Computed values

hexagonal ScInSe2 (P63/mmc) (under biaxial strain of +2% in the (0001) plane) was studied in HSE06, where its volume equals 26.2 Å³/atom.

Bi2Te5 (Fdd2) was studied in PBE0-1/3, where its computed smallest direct gap equals 1.900 eV.

Experiment gives ZnO (P63mc) a band gap of 3.2 eV (bulk). Within HSE12s, wurtzite ZnO is found to have a computed smallest direct gap of 2.957 eV.

TaPt2Cu (Pmmm) was studied in EAM (force field), where its volume equals 14.6 Å³/atom.